DFT-PBEsol gives NiO [P42/mmc] a mass density of 6.475 g cm⁻³, an average nearest-neighbour interatomic distance of 1.862 angstrom, a unit-cell edge length a of 2.782 angstrom, a lattice parameter c of 4.952 angstrom and a mean distance between the nickel site and the 4 closest atoms of 1.862 angstrom. Experiment gives NiO (cubic, Fm-3m) a density of 6.67 g/cm³ (298 K).